Calculated properties

CaO (Fm-3m), in tension along [111], other stresses relaxed / DFT-r2SCAN / Ca-O bond length (most elongated bond of this type) under a tensile strain of 12.5% 2.473 Å / Ca-O bond length (most elongated bond of this type) under a tensile strain of 15% 2.494 Å / Ca-O bond length (most elongated bond of this type) under a tensile strain of 17.5% 2.515 Å